TaHf₂CN (#160) by GGA-PBEsol => room-temperature resistivity 31 uOhm cm